{"compound": "bare W(110)", "system": "reaction Hf(OtBu)4 → C16H35HfO4* + H* (by C-H scission; Hf(OtBu)4 = tetrakis(tert-butoxo)hafnium) at a full inhibitor layer of ethanol (bound by EtOH → C2H5O* + ½ H2; 6.7 per nm²), 1.48 nm² cell", "method": "rev-vdW-DF2//r2SCAN+rVV10", "remark": "not checked against measurements; a product has no bond to the surface, and might desorb", "E(adsorbed products) − E(separated reactants) [eV]": 1.32}
{"compound": "amorphous SiO2 with 4.1 OH per nm²", "system": "reaction O-H* + RuO4 → O-RuO3(OH)*, 1.45 nm² cell", "method": "rev-vdW-DF2//r2SCAN+rVV10", "remark": "not checked against measurements; one patch of a glass that a learned potential made; the slab has a lower form", "E(adsorbed products) − E(separated reactants) [eV]": 0.62}
{"compound": "decomposition of adsorbed CHCO to adsorbed CH and adsorbed CO on the Rh(111) surface", "method": "RPBE//rev-vdW-DF2", "remark": "not checked against measurements", "reaction energy with each species adsorbed separately [eV]": -1.11}
{"compound": "H-passivated Si(100)-2×1 with each dimer atom bonded to one H", "system": "reaction BuSH → SBu* + H* (by S-H scission, opening one of the surface's Si-Si bonds; BuSH = butanethiol), 1.18 nm² cell", "method": "r2SCAN+rVV10", "remark": "not checked against measurements", "E(adsorbed products) − E(separated reactants) [eV]": -0.84}